First-principles data

According to r2SCAN+rVV10, a full inhibitor layer of acetic acid (bound by AcOH → C2H3O2* + ½ H2) on pristine Cu(111) (A = 1.48 nm², θ = 6.7 molecules nm⁻²) has a mean surface-adsorbate O-Cu bond length of 2.01 Å, a mean Bader charge of the largest adsorbed fragment of a molecule of -0.64 e and a μ_cell(inhibited) − μ_cell(uninhibited), positive for the positive end outward of 1.23 e Å.